Simulation summary

Q: What does PW91 give for a (100) slab of Ta<sub>2</sub>Si (ditantalum silicide) (I4/mcm) (9.2 Å thick film) (remark: doubtful: it includes the strain energy of another functional's geometry)?
A: The E<sub>surf</sub> is 3.12 J/m2.

Task: estimate the r2SCAN result for a (110) slab of InN (indium nitride) (F-43m) (5.3 Å thick film).
Answer: E<sub>surf</sub> 1.57 J/m2

Task: estimate the EAM (force field) result for the (11-20) surface of PtAgCu3 (R3m) (6.8 Å film).
Answer: E<sub>surf</sub> 1.74 J/m2

Q: What does PET-OMat-S (machine-learned potential) give for an ordered ZrGe<sub>0.5</sub>Si<sub>1.5</sub>(001) slab (C2/m) (22.3 Å thick film)?
A: The E<sub>surf</sub> is 1.35 J/m2.

Task: estimate the LAK result for a beta-calcium digermanide(11-20) slab (4.0 Å thick film) (remark: doubtful: it includes the strain energy of another functional's geometry).
Answer: E<sub>surf</sub> 0.72 J/m2

Task: estimate the MACE-MPA-0 (machine-learned potential) result for a Si<sub>2</sub>CGe(11-20) slab (R3m) (5.2 Å thick film).
Answer: E<sub>surf</sub> 0.86 J/m2

Q: What does PBEsol give for a (11-20) slab of Sr<sub>2</sub>NI (strontium nitride iodide) (R-3m) (4.0 Å thick film)?
A: The E<sub>surf</sub> is 0.37 J/m2.

Task: estimate the PBEsol result for the (110) surface of NiCuAl2 (P4/mmm) (10.2 Å film).
Answer: E<sub>surf</sub> 1.51 J/m2

Task: estimate the PBEsol result for a PtPdGeSi(010) slab (Pmc2<sub>1</sub>) (6.1 Å thick film).
Answer: E<sub>surf</sub> 1.75 J/m2

Q: What does SevenNet-l3i5 (machine-learned potential) give for a MoPt<sub>2</sub>(001) slab (Immm) (16.7 Å thick film)?
A: The E<sub>surf</sub> is 2.03 J/m2.

Task: estimate the SevenNet-l3i5 (machine-learned potential) result for an AgCuO<sub>2</sub>(010) slab (C2/m) (5.7 Å thick film).
Answer: E<sub>surf</sub> 1.20 J/m2

Q: What does PBE give for a Cu3Au-type TiZn<sub>3</sub>(111) slab (4.5 Å thick film) (remark: doubtful: it includes the strain energy of another functional's geometry)?
A: The E<sub>surf</sub> is 1.15 J/m2.

Task: estimate the PBEsol result for a MoAg(010) slab (P2<sub>1</sub>/m) (10.2 Å thick film).
Answer: E<sub>surf</sub> 2.08 J/m2

Q: What does PBE+D4 give for an ordered Ga<sub>0.75</sub>Al<sub>0.25</sub>Sb(010) slab (Cm) (4.3 Å thick film) (remark: doubtful: it includes the strain energy of another functional's geometry)?
A: The E<sub>surf</sub> is 0.60 J/m2.

Q: What does revPBE give for a CdIn(010) slab (Cmmm) (18.9 Å thick film) (remark: doubtful: it includes the strain energy of another functional's geometry)?
A: The E<sub>surf</sub> is 0.27 J/m2.

Q: What does PBEsol give for the (100) surface of GaBi (P4/nmm) (9.3 Å film) (remark: doubtful: it includes the strain energy of another functional's geometry)?
A: The E<sub>surf</sub> is 0.53 J/m2.